First-principles data

rhombohedral YOF (space group R-3m), N on O's site; DD-RSH-CAM (remark: this charge state isn't settled); d_min(N–Y), q = 0: 2.30 Å; off-center distance of the N dopant, charge state 0: 0.06 Å